DFT results

With r2SCAN, we obtain for monoclinic Si₇B₅C₇ (space group Cm, #8) an electronic permittivity by r2SCAN of 6.78.
Calculations on the (101̄3) surface plane of hexagonal YCoSi₂ (space group P6₃/mmc, #194) (non-spin-polarized) with r2SCAN yield a surface energy of 1.8 J/m².
With r2SCAN, we obtain for tetragonal HoPaO₄ (space group P4₂/mmc, #131) (remark: 4f moments left out) a net moment of 0.0 μB per atom.
Calculations on orthorhombic CuHgPS₄ (space group Pna2₁, #33) with r2SCAN yield a density of 4.84 g/cm³, an energy above competing phases of -1 meV/atom and a cohesive energy of 3.09 eV/atom.
With HSE06, we obtain for orthorhombic Si(SO₄)₂ (space group Pnnm, #58) a net moment of 0.0 μB per atom.
Calculations on orthorhombic Ru₇IrO₁₆ (space group Immm, #71) with r2SCAN yield a volume of 10 Å³ per atom.
Calculations on the (001) surface plane of monoclinic CaHf₂ZrN₄ (space group P2₁/m, #11) with r2SCAN yield a surface energy of 1.1 J/m².
With HSE06, we obtain for cubic Y₂Pd₂O₇ (space group Fd3̄m, #227) a calculated least direct gap of 3.01 eV and a calculated band gap with spin-orbit coupling of 2.68 eV.
Calculations on CoMnV5N7 (space group P3m1) (no spin) with r2SCAN yield a volume of 8 Å³ per atom.
Calculations on the (11-1) surface of Rb2CrSe3 (space group C2/m) with r²SCAN+rVV10 yield a surface energy of 0.2 J/m².
Calculations on Y6BeC5 (space group P63/mcm) with HSE06 yield a calculated band gap of 0.0 eV.
Calculations on the (130) surface plane of monoclinic Au₅Bi₂Sb₄ (space group C2/c, #15) with r²SCAN+D4 yield a work function of 4.5 eV.
With r2SCAN, we obtain for triclinic MgWO₄·H₂O (space group P1̄, #2) a shear modulus of 33 GPa and a Young's modulus of 77 GPa.
Calculations on the (101̄0) surface plane of hexagonal LaNiIn (space group P6̄2m, #189) (non-spin-polarized) with r2SCAN yield a work function of 2.8 eV.
With r2SCAN, we obtain for Rb2BeO2 (space group P21/c) a volume of 18 Å³ per atom.
With r²SCAN+rVV10, we obtain for Rh5Bi8 (space group C2/m) a shear modulus of 32 GPa and a Young's modulus of 86 GPa.
With r²SCAN+rVV10, we obtain for tetragonal BiSc₄Te₃ (space group I4/mmm, #139) a volume of 26 Å³ per atom.
Calculations on NiAs-type NiTe (space group P63/mmc) with r2SCAN yield a net moment of 0.0 μB per atom.
Calculations on orthorhombic CsDyCdS₃ (space group Cmcm, #63) with r²SCAN+rVV10 (remark: 4f moments left out) yield a net moment of 0.0 μB per atom.
With a learned potential, on slabs that it relaxed and DFT didn't, we obtain for SrCu2GeSe4 (space group P3121) (face: (1 0 0)) a mean surface energy of the equilibrium shape, from slabs that a learned potential relaxed and DFT didn't of 0.56 J/m², a share of the equilibrium shape on its main form of face, from slabs that a learned potential relaxed and DFT didn't of 43 %, a flatness of the equilibrium shape, from slabs that a learned potential relaxed and DFT didn't of 1.01, an elongation of the equilibrium shape, from slabs that a learned potential relaxed and DFT didn't of 1, a sphericity of the equilibrium shape, from slabs that a learned potential relaxed and DFT didn't of 0.94 and a share of the equilibrium shape on {100}, from slabs that a learned potential relaxed and DFT didn't of 2 %.
With the study of a defect (r²SCAN+rVV10, against HSE06's band edges), we obtain for a Cl_S center in orthorhombic KSc₃S₅ (space group Pnma, #62) a defect's formation energy in mid-gap, under the growth that favours it of -0.16 eV.
With r²SCAN+rVV10, we obtain for tetragonal calcium metavanadate (CaV₂O₆) (space group I4/mmm, #139) a shear modulus of 40 GPa and a Young's modulus of 98 GPa.
With r²SCAN+rVV10, we obtain for orthorhombic CsBaSb (space group Pnma, #62) a calculated band gap of 1.6 eV.
With r2SCAN, we obtain for the (011̄8) surface plane of rhombohedral LiAg₂GaAl₂O₆ (space group R3̄m, #166) an ionization potential of 5.3 eV.